| Compound | Space group | Case | Method | Mass that the first step gives off as H2 [%] |
|---|---|---|---|---|
| LiBe5H11 | #20 | species: H2, start: crystal | r²SCAN | 14.38 |